DFT results

* thermal ALD of Mo on Mo(110) using MoOF4 and (CH3)2NNH2, doses: 10 Pa for 2 s then 100 Pa for 10 s, with 5 s purges: a mean-field microkinetic model on RPBE//rev-vdW-DF2 (worse than guessing on published processes) (remark: this model missed its lab check; saturation is unsure, as dense layers rebuild the surface; no growth of Mo; that may be false, as this functional puts deposition too far uphill) net Mo growth per cycle (100 °C) 0.00 atoms/nm², net Mo growth per cycle (200 °C) 0.00 atoms/nm², net Mo growth per cycle (300 °C) 0.00 atoms/nm²
* three-pulse thermal ALD process for MoSi2 with MoF5 first, Si2Cl6 second and H2 third on Si-terminated tetragonal MoSi2(112), doses: 10 Pa for 2 s then 100 Pa for 10 s then 100 Pa for 10 s, with 5 s purges: a mean-field microkinetic model on RPBE//rev-vdW-DF2 (worse than guessing on published processes) (remark: this model missed its lab check; growth from the precursor alone may be false; saturation is unsure, as dense layers rebuild the surface; etching; that may be false, as this functional puts deposition too far uphill) net Mo growth per cycle (400 °C) -0.40 atoms/nm², net Si growth per cycle (400 °C) -0.81 atoms/nm²